When the conversion of adsorbed Co(CH3)Cl and adsorbed hydrogen into adsorbed CoCl and adsorbed CH4 on Co(0001) is calculated with harmonic transition-state theory on RPBE//rev-vdW-DF2 (remark: the saddle is only one stage's, and another may be higher; DFT didn't follow the whole path), the log10 of the forward rate constant in s⁻¹ (200 °C, per site at unit coverages) is 6.8, the log10 of the forward rate constant in s⁻¹ (300 °C, per site at unit coverages) is 8.1, the log10 of the forward rate constant in s⁻¹ (400 °C, per site at unit coverages) is 9.0 and the log10 of the backward rate constant in s⁻¹ (300 °C, per site at unit coverages) is 1.1. We ran PBE0-D3(BJ) on gaseous InH2(NEtMe) and found that its In-H distance (centre to ligand) is 1.709 Å, its In-N distance (centre to ligand) is 2.025 Å, its intrinsic atomic orbital charge on the central In is 0.64 e and its Bader charge on the central In is 1.22 e. We ran r2SCAN-D4//ωB97X-D3(BJ) on the gas-phase dissociative electron attachment e⁻ + SiMe(vinyl) → Si(vinyl) + CH3⁻ (remark: not checked against measurements) and found that its thermochemical threshold energy at 0 K is 2.97 eV. We ran r2SCAN ΔSCF on HSE06 geometries on a Si atom (bonded to 4 O at 1.57 to 1.82 Å; 2.8 Å from the defect's centre; 4.0 Å into the amorphous SiO2 from the interface at the Ga face (0001) of GaN) at an O vacancy (charge +2; 3.6 Å into the amorphous SiO2 from the interface at the Ga face (0001) of GaN) in a stack of slab of GaN with SiO2-covered polar faces (remark: atoms' shifts narrowly missed their lab check; one small model of the interface; atoms move off their sites; the frozen core made Si's shifts 12% too large in test molecules) and found that its core-level Si 2p binding-energy shift (relative to the same atom without the defect) is 1.93 eV. We ran transition-state theory on rev-vdW-DF2//r2SCAN+rVV10 on the reaction O-H* + Ru(tmm)(CO)3 → O-Ru(CO)3(tmm·H)* (Ru(tmm)(CO)3 = tricarbonyl(trimethylenemethane)ruthenium) at a full inhibitor layer of butyltrihydroxysilane (bound by Si(nBu)(OH)3 + H* → SiC4H11O2* + H2O; 2.8 per nm²) on amorphous SiO2 with 4.1×10¹⁴ OH/cm² (A = 1.45 nm², P = 10 Pa) (remark: not checked against measurements; from a constrained structure, not a true saddle; one patch of a glass that a learned potential made; the slab has a lower form; the true top may be higher; with estimated vibrations) and found that its Arrhenius activation energy of the reaction from the adsorbed state (250 °C) is 0.70 eV, its log10 of the rate constant of the reaction from the adsorbed state in s⁻¹ (250 °C) is 5.2, its log10 of the reverse rate constant in s⁻¹ (250 °C) is 11.7 and its log10 of the forward rate per site in s⁻¹, ignoring the reverse reaction (250 °C) is -3.7. When an O atom (bonded to 2 Ga and 2 Zn at 1.89 to 2.29 Å) in glassy InGaZnO4 (melt-quench model no. 5, without defects) is calculated with HSE06 on r2SCAN geometries (remark: such values missed their lab check; a learned potential made the glass), the quadrupole coupling C_Q of ¹⁷O is -1.69 MHz. We ran ωB97M-V//ωB97X-D3(BJ) on the gas-phase dissociative ionization e⁻ + c-C4H7F → C4H7 (SMILES [CH]1CCC1) + F⁺ + 2 e⁻ (parent molecule: fluorocyclobutane) and found that its thermochemical threshold energy at 0 K is 22.42 eV. We ran CCSD(T)//ωB97X-D3(BJ) on the gas-phase electron-impact dissociative ionization e + SiH2ClBr → SiHClBr⁺ + H + 2e (remark: not checked against measurements) and found that its thermochemical threshold energy at 0 K is 11.56 eV. We ran DFT (r2SCAN) on an O atom (bonded to 3 In and 1 Ga; 3.08 Å from the defect) at interstitial H (charge +1; as a hydroxyl; nearest metals In at 2.6 Å, In at 2.7 Å, In at 2.8 Å, In at 2.9 Å and In at 3.0 Å) in amorphous In-Ga oxide (In:Ga = 3:1) (remark: such values missed their lab check; a learned potential made the glass; includes a lasting rearrangement of the glass) and found that its quadrupole coupling C_Q of ¹⁷O is -1.29 MHz and its field-gradient asymmetry η is 0.82. We ran DD-PBE0 on HSE06 geometries on Va_Y in cubic yttrium sesquioxide [Ia-3] (Q = +1, S = 1, Y site, CN 6, avg. d(Y–O) = 2.28 Å, ~C1) (remark: the state is in doubt) and found that its net spin on all the O atoms is 2.02 electrons and its net spin on all the Y atoms is -0.02 electrons. When D022 tantalum trialuminide [I4/mmm] (TiAl3 prototype, Pearson symbol tI8) is calculated with r2SCAN + spin-orbit coupling + Boltzmann transport (remark: the same calculation in r2SCAN missed its lab check), the electron mean free path at 295 K, as ρλ over the phonon-limited resistivity (along a) is 27.4 nm, the electron mean free path at 295 K, as ρλ over the phonon-limited resistivity (along c) is 16.7 nm, the current-weighted electron mean free path at 295 K (along a) is 38.3 nm and the current-weighted electron mean free path at 295 K (along c) is 24.6 nm. We ran BEEF-vdW on rescaled rev-vdW-DF2 geometries on Sb in place of one Al atom 5.8 Å below the Al-terminated RuAl(100) surface (remark: the same calculation in rev-vdW-DF2 missed its lab check on pure metals) and found that its substitution energy (Sb taken from gaseous SbH3 minus 3/2 H2, Al returned to solid Al) is -0.27 eV.